First-principles data

When Ag2 Rh1 Sc3 in #65 is calculated with r2SCAN, the average QTAIM atomic volume of Sc is 11.4 Å3, the average QTAIM atomic volume of Rh is 26.6 Å3 and the average QTAIM atomic volume of Ag is 25.9 Å3.
We ran r2SCAN on BiP2O7 in P21/c and found that its average QTAIM charge of Bi is 2.39 e, its average QTAIM charge of P is 3.87 e and its average QTAIM charge of O is -1.45 e.
When Fe9 Ta1 W2 in #166 is calculated with r2SCAN, the average QTAIM atomic volume of Ta is 15.7 Å3, the average QTAIM atomic volume of W is 16.6 Å3 and the average QTAIM atomic volume of Fe is 11.7 Å3.
We ran r2SCAN on Ba1 Cu1 Zn4 in #12 and found that its bare intraband plasma frequency ħω_p is 4.02 eV, its minimum unscreened ħω_p over polarizations is 2.22 eV, its lowest plasmon frequency is 9.80 eV, its negative of the ratio of the real to the imaginary part of the permittivity at 633 nm is 0.38, its solar absorptance of an opaque sample is 34 % and its T_lum (film thickness 10 nm) is 23 %.